First-principles data

## BaSrLa2F10 (C2)
HISS+SOC results
effective mass of electrons: 0.78 m_0